Compound	Space group	Functional	Enthalpy of mixing ΔH_mix from the P3221 end members SiO₂ and TiO₂ [meV atom⁻¹]
TiSi₂O₆	C2, #5	rigid-ion Morse (force field)	15.05